{"compound": "InAg2BO4", "space_group": "I-4", "method": "HSE06", "Heyd–Scuseria–Ernzerhof (HSE06) bulk modulus B [GPa]": 127, "shear modulus calculated with the HSE06 hybrid functional [GPa]": 23, "elastic modulus E at the HSE06 level [GPa]": 64}
{"compound": "AgAsSe", "space_group": "Pnma", "method": "HSE06", "Heyd–Scuseria–Ernzerhof (HSE06) bulk modulus B [GPa]": 45, "shear modulus calculated with the HSE06 hybrid functional [GPa]": 14, "elastic modulus E at the HSE06 level [GPa]": 36.9}